When a slab model of the (10-10) surface of CaAg2In (~8 Å thick, indexed on the ordered crystal's axes) is calculated with PBEsol, the workfunction is 3.46 eV.
When the (110) aluminum selenide surface (space group Imm2) (7.3 Å thick layer) is calculated with PBEsol, the surface energy is 0.47 J/m^2.
When the (100) surface of MgLu2Ge2 (space group P4/mbm) (10.6 Å film) is calculated with optB88-vdW (remark: doubtful: it includes the strain energy of another functional's geometry), the surface energy is 1.47 J/m^2.
When a neutral vacancy on the W sublattice (VW) (site 3 of 3) in W3Rh5 (space group Amm2) (supercell of 32 atoms) is calculated with PBEsol, the DOS within ~0.4 eV of E_F is 0.793 states/eV per atom.